| crystal | system | theory | remark | lower limit of log10 of the uptake rate on bare Si over that on dried SiO2 (400 °C) | lower limit of log10 of the uptake rate on bare Si over that on dried SiO2 (500 °C) | lower limit of log10 of the uptake rate on bare Si over that on dried SiO2 (600 °C) | upper limit of log10 of the uptake rate on bare Si over that on dried SiO2 (400 °C) | upper limit of log10 of the uptake rate on bare Si over that on dried SiO2 (500 °C) | upper limit of log10 of the uptake rate on bare Si over that on dried SiO2 (600 °C) |
|---|---|---|---|---|---|---|---|---|---|
| bare Si(100), with buckled dimers (p(2×2)) versus dried amorphous SiO2, with strained, exposed Si and 1.4 free OH per nm² | initial uptake of Ge2H6 with no inhibitor, precursor at 10 Pa | transition-state theory on optB88-vdW//r²SCAN+rVV10 (no better than guessing on published processes) | r2SCAN+rVV10 missed its lab check on sticking probabilities; first steps on ideal surfaces, not a film's selectivity; one patch of a glass that a learned potential made; the limits are for a further step that takes 1 s or no time; the slab has a lower form; this approach missed its lab check on selectivity | 5.0 | 4.5 | 2.9 | 8.8 | 8.2 | 9.3 |